Simulation summary

At the rev-vdW-DF2 level, Sn2SeSC2N2F2 (Pmn21) (remark: doubtful) shows a hole mass (harmonic mean over directions) of 1.156 m_e.
At the r2SCAN+rVV10 level, monoclinic Sn2GeCl8 (P2_1/c, monoclinic) shows a hole mass (harmonic mean over directions) of 1.093 m_e and an energy of mixing from Sn3Cl8 and Ge3Cl8 in the P21/c structure of 23.56 meV/atom.
At the HSE06+D3(BJ) level, monoclinic ThSe2Cl2 (C2/m, monoclinic) (remark: doubtful) shows a hole mass (harmonic mean over directions) of 1.115 m_e.
At the r²SCAN level, rhombohedral SnIn3Sr3Ge2H3 (R3, rhombohedral) shows a hole mass (harmonic mean over directions) of 0.130 m_e, a shear modulus (Hill average) of 31.40 GPa, a Young's modulus (Hill average) of 76.00 GPa, an energy of mixing from SrInGeH and SrInSnH in the P3m1 structure of 2.696 meV/atom, a Poisson's ratio (Hill average) of 0.210 and a longitudinal speed of sound in a polycrystal of 4.025 km/s.
At the r2SCAN+rVV10 level, an ultrathin sheet of monoclinic ZrHfS2Se2 (C2/m, monoclinic) (thickness of 2 layers) shows a hole mass (harmonic mean over directions) of 0.235 m_e.
According to r2SCAN-L, monoclinic Pb6SnGeSe8 (Cm, monoclinic) has a hole mass (harmonic mean over directions) of 0.535 m_e.
At the HSE level, rhombohedral VLi3S3Se (R3m, rhombohedral) (remark: doubtful) shows a hole mass (harmonic mean over directions) of 1.774 m_e.
At the EV93 level, a sheet of ZrTeS4 (P2/m) (4 layers) (remark: doubtful) shows a hole mass (harmonic mean over directions) of 0.194 m_e.
At the r²SCAN level, monoclinic PbSr3Ge2Se8 (C2, monoclinic) shows a hole mass (harmonic mean over directions) of 0.916 m_e and an energy of mixing from Sr2GeSe4 and Pb2GeSe4 in the Ama2 structure of 1.254 meV/atom.
At the BLYP level, monoclinic ordered In0.5Al0.5Se (C2/c, monoclinic) shows a hole mass (harmonic mean over directions) of 0.495 m_e.
According to WC, scheelite yttrium lithium fluoride (remark: doubtful) has a hole mass (harmonic mean over directions) of 7.227 m_e.
According to GGA-PBEsol, monoclinic Ga3AlCs4H8 (Cm, monoclinic) has a hole mass (harmonic mean over directions) of 0.252 m_e and an energy of mixing from CsAlH2 and CsGaH2 in the Cmcm structure of -2.866 meV/atom.
According to r²SCAN, tetragonal ordered BeSe0.5Te0.5 (I-42d, tetragonal) has a hole mass (harmonic mean over directions) of 0.423 m_e.
According to GGA-PBEsol, monoclinic SnMg4TeSe4 (Cm, monoclinic) (remark: doubtful) has a hole mass (harmonic mean over directions) of 0.948 m_e.
At the GGA-PBEsol level, trigonal RhNaS2 (P-3m1, trigonal) shows a hole mass (harmonic mean over directions) of 1.283 m_e, a shear modulus (Hill average) of 37.21 GPa, a Young's modulus (Hill average) of 95.51 GPa, an elastic constant C11 of 153.7 GPa and an elastic constant C12 of 57.14 GPa.
According to GAM, monoclinic AlGa3SeTe5 (Cm, monoclinic) has a hole mass (harmonic mean over directions) of 0.742 m_e.
According to MVS, K2MgZrSe3S (Pm) (remark: doubtful) has a hole mass (harmonic mean over directions) of 0.603 m_e.
According to AM05, SrAs2Se2S2 (P1) (remark: doubtful) has a hole mass (harmonic mean over directions) of 1.137 m_e.
According to GGA-PBEsol, trigonal Ba3AsPO2Se6 (P3m1, trigonal) (remark: doubtful) has a hole mass (harmonic mean over directions) of 0.577 m_e.
According to r²SCAN, SrCaZnN2 (I4mm) (remark: doubtful) has a hole mass (harmonic mean over directions) of 0.806 m_e.
According to r2SCAN+D3(BJ), a sheet of Cu2TeBr6 (R-3) (2 layers) (remark: doubtful) has a hole mass (harmonic mean over directions) of 1.115 m_e.
According to rVV10, a sheet of CdAt2 (R-3m) (1 layer) has a hole mass (harmonic mean over directions) of 0.573 m_e.
At the GGA-PBEsol level, trigonal CoLiRb2Cl6 (P-3m1, trigonal) (remark: doubtful) shows a hole mass (harmonic mean over directions) of 4.476 m_e.
At the r²SCAN level, rock-salt yttrium nitride shows a hole mass (harmonic mean over directions) of 0.377 m_e.